Calculated properties

Calculations on tetragonal Ir2LaMg4(100) (P42/mnm, no. 136) (slab thickness = 8.4 Å) with PET-MAD-S 1.6 (machine-learned potential) yield a surface energy per unit area of 1.4 J/m2.

With SevenNet-0 (machine-learned potential), we obtain for the (100) surface of Sr2Cu2CoO2Se2 (I4/mmm) (7.8 Å film) a surface energy per unit area of 0.6 J/m2.

With WC, we obtain for cubic MgPd2Sb(110) (Fm-3m, no. 225) (slab thickness = 9.1 Å) (remark: doubtful: it includes the strain energy of another functional's geometry) a surface energy per unit area of 0.8 J/m2.

With r2SCAN, we obtain for orthorhombic Al2Mn(010) (Fddd, no. 70) (slab thickness = 3.9 Å) (remark: doubtful) a surface energy per unit area of 1.6 J/m2.

With HSE06, we obtain for tetragonal AlO6TaZr(100) (P42nm, no. 102) (slab thickness = 9.3 Å) a surface energy per unit area of 1.2 J/m2.

Calculations on the (100) surface of ZrIr2In (I4/mmm) (6.4 Å film) with vdW-DF-C09 (remark: doubtful: it includes the strain energy of another functional's geometry) yield a surface energy per unit area of 2.5 J/m2.

Calculations on tetragonal GeTaY(100) (P4/nmm, no. 129) (slab thickness = 6.0 Å) with r2SCAN yield a surface energy per unit area of 2.0 J/m2.

Calculations on monoclinic CoInNiSb(100) (P21, no. 4) (slab thickness = 19.4 Å) with r2SCAN yield a surface energy per unit area of 0.5 J/m2.

Calculations on orthorhombic Br2CaClK(100) (Cmcm, no. 63) (slab thickness = 8.4 Å) with PBEsol yield a surface energy per unit area of 0.4 J/m2.

With HSE12s, we obtain for tetragonal Cu5Mo(110) (P4/mmm, no. 123) (slab thickness = 7.2 Å) (remark: doubtful: it includes the strain energy of another functional's geometry) a surface energy per unit area of 1.6 J/m2.

Calculations on monoclinic Fe4NiPd2Pt2(100) (C2/m, no. 12) (slab thickness = 16.1 Å) with HSE06 (remark: doubtful: it includes the strain energy of another functional's geometry) yield a surface energy per unit area of 1.9 J/m2.

Calculations on the (100) surface of MgCd4S5 (I-4m2) (4.1 Å film) with r2SCAN yield a surface energy per unit area of 0.4 J/m2.

Calculations on tetragonal Au5Pt4(110) (I4/mmm, no. 139) (slab thickness = 12.1 Å) with r2SCAN yield a surface energy per unit area of 1.7 J/m2.

With EAM (force field), we obtain for the (100) surface of Pd5Au4Ag2 (P-1) (14.3 Å film) a surface energy per unit area of 1.6 J/m2.

With WC, we obtain for the (10-11) surface of Tl2CrF6 (P-3m1) (10.4 Å film) (remark: doubtful: it includes the strain energy of another functional's geometry) a surface energy per unit area of 0.2 J/m2.

Calculations on tetragonal GaSc3Zn2(110) (P4/mmm, no. 123) (slab thickness = 4.7 Å) with r2SCAN+SOC yield a surface energy per unit area of 1.4 J/m2.

Calculations on rhombohedral Co3Zn(10-10) (R-3m, no. 166) (slab thickness = 4.3 Å) with PBEsol yield a surface energy per unit area of 2.3 J/m2.

With vdW-DF-cx, we obtain for the (001) surface of Sc2As (P4/nmm) (7.4 Å film) (remark: doubtful: it includes the strain energy of another functional's geometry) a surface energy per unit area of 1.3 J/m2.

With HSE06, we obtain for tetragonal CoFeMnPd(110) (P4mm, no. 99) (slab thickness = 3.8 Å) (remark: doubtful: it includes the strain energy of another functional's geometry) a surface energy per unit area of 1.3 J/m2.

Calculations on monoclinic Ca2Pd3Sb2(100) (C2/m, no. 12) (slab thickness = 5.0 Å) with optB88-vdW (remark: doubtful: it includes the strain energy of another functional's geometry) yield a surface energy per unit area of 0.9 J/m2.

With r2SCAN, we obtain for tetragonal AuMg3Zn2(110) (P4/mmm, no. 123) (slab thickness = 7.0 Å) (remark: doubtful: the cells may differ in a second way, such as a distortion that only some of them made, so their differences needn't come from the stated change) a surface energy per unit area of 0.8 J/m2.

Calculations on monoclinic Cl2HgO2Pb2(010) (C2/m, no. 12) (slab thickness = 5.8 Å) with PBEsol yield a surface energy per unit area of 0.4 J/m2.

Calculations on trigonal ordered AlAs0.5Sb0.5(11-20) (P3m1, no. 156) (slab thickness = 10.4 Å) with HSE06 yield a surface energy per unit area of 0.6 J/m2.

Calculations on monoclinic Al3Rh7(100) (C2/m, no. 12) (slab thickness = 12.8 Å) with PET-MAD-S 1.6 (machine-learned potential) yield a surface energy per unit area of 2.3 J/m2.

Calculations on cubic Al3U(111) (Pm-3m, no. 221) (slab thickness = 4.9 Å) with HSE06 (remark: not the ground state; doubtful: it includes the strain energy of another functional's geometry) yield a surface energy per unit area of 1.6 J/m2.

With HSE06, we obtain for trigonal AgAl4Cu(11-20) (P3m1, no. 156) (slab thickness = 4.2 Å) (remark: doubtful: it includes the strain energy of another functional's geometry) a surface energy per unit area of 1.0 J/m2.

With WC, we obtain for CsCl-type RuV(110) (slab thickness = 6.3 Å) (remark: doubtful: it includes the strain energy of another functional's geometry) a surface energy per unit area of 2.6 J/m2.

Calculations on the (110) surface of Pd8In (I4/mmm) (5.9 Å film) with r2SCAN yield a surface energy per unit area of 1.7 J/m2.

Calculations on monoclinic Ag2HgSe3SiTe(010) (Cm, no. 8) (slab thickness = 8.3 Å) with r2SCAN yield a surface energy per unit area of 0.3 J/m2.

With r2SCAN, we obtain for trigonal Mo3Nb4V2(10-10) (P-3m1, no. 164) (slab thickness = 11.6 Å) a surface energy per unit area of 2.8 J/m2.

Calculations on tetragonal Ge4Ni(001) (P4/nbm, no. 125) (slab thickness = 10.4 Å) with PBEsol yield a surface energy per unit area of 0.6 J/m2.

With HSE03, we obtain for tetragonal Hf5Te4(110) (I4/m, no. 87) (slab thickness = 15.0 Å) (remark: doubtful: it includes the strain energy of another functional's geometry) a surface energy per unit area of 0.5 J/m2.